{"formula": "titanium niobium phosphide (TiNbP₂)", "sg": "P3̄m1", "xc": "DFT (r2SCAN)", "density of states within about 0.2 eV of the Fermi energy [states/eV per atom]": 0.810, "average Fermi velocity [10⁵ m/s]": 3.129, "unscreened plasma energy averaged over polarisation directions [eV]": 4.068, "unscreened plasma frequency along c [eV]": 4.446, "(ρλ)_avg over directions [10⁻¹⁶ Ω m²]": 11.11, "basal-plane ρλ [10⁻¹⁶ Ω m²]": 12.68}
{"formula": "intermetallic ZrAgZn₄", "sg": "F4̄3m", "xc": "DFT (PBEsol)", "density of states within about 0.2 eV of the Fermi energy [states/eV per atom]": 0.669, "single-crystal elastic constant C11 [GPa]": 109.3, "single-crystal elastic constant C12 [GPa]": 111.4, "single-crystal elastic constant C44 [GPa]": 46.69}
{"formula": "intermetallic NbAl₂Mn₃", "sg": "P4/mmm", "case": "keeping the HfAl₂Mn₃ lattice", "xc": "hybrid DFT (HSE06)", "density of states within about 0.2 eV of the Fermi energy [states/eV per atom]": 0.403, "spin polarisation in the vicinity of the Fermi level [%]": -25.00, "largest local magnetic moment (spin contribution) [μ_B]": 4.265}
{"formula": "intermetallic Ti₂Ag", "sg": "I4/mmm", "case": "uniaxial [100] strain of +1%", "xc": "DFT (PBEsol)", "density of states within about 0.2 eV of the Fermi energy [states/eV per atom]": 0.679, "average Fermi velocity [10⁵ m/s]": 3.328, "energy relative to the unstrained structure [meV atom⁻¹]": 0.180, "uniaxial stress σ (positive in tension) [GPa]": 0.885}
{"formula": "intermetallic LiPtGa", "sg": "P6₃/mmc", "xc": "hybrid DFT (HSE06)", "density of states within about 0.2 eV of the Fermi energy [states/eV per atom]": 0.282}
{"formula": "vanadium platinum sulfide (VPt₂S₆)", "sg": "C2/m", "xc": "HSE06+D3(BJ)", "density of states within about 0.2 eV of the Fermi energy [states/eV per atom]": 0.129, "spin polarisation in the vicinity of the Fermi level [%]": 44.34, "largest local magnetic moment (spin contribution) [μ_B]": 1.174}
{"formula": "intermetallic Mg₃Pt₂AuGa₃", "sg": "P6̄2m", "xc": "hybrid DFT (HSE06)", "remark": "doubtful", "density of states within about 0.2 eV of the Fermi energy [states/eV per atom]": 0.299}
{"formula": "MoNiGa", "sg": "P-62m", "case": "on the lattice of TaNiGa", "xc": "AM05", "density of states within about 0.2 eV of the Fermi energy [states/eV per atom]": 1.268}
{"formula": "intermetallic NiIn₂", "sg": "I4/mcm", "xc": "sX-LDA", "remark": "doubtful", "density of states within about 0.2 eV of the Fermi energy [states/eV per atom]": 0.418}
{"formula": "platinum cobalt silicide (PtCo₃Si₄)", "sg": "R3", "xc": "vdW-DF", "density of states within about 0.2 eV of the Fermi energy [states/eV per atom]": 0.439}
{"formula": "Ga2Al2N3P", "sg": "P3m1", "xc": "MGGAC", "density of states within about 0.2 eV of the Fermi energy [states/eV per atom]": 0.037}
{"formula": "KPdS6Br", "sg": "P312", "xc": "optB88-vdW", "remark": "doubtful: it relaxed to a cell whose proportions differ from the given one's by over 8%", "density of states within about 0.2 eV of the Fermi energy [states/eV per atom]": 1.001}